Simulation summary

When the (20-1) monoclinic GaTe surface (Te-terminated, with Te and Te beneath, from the bulk band edges) is calculated with DFT-HSE06, the VBM depth below vacuum is 5.11 eV. Experimentally, GaTe (C2/m) has an ionisation energy of 4.95 eV.
When the (100) surface of W3TeO12 [P1] (ending in 2 O over O and WTe, from the bulk band edges) is calculated with DFT-r2SCAN, the VBM depth below vacuum is 9.58 eV.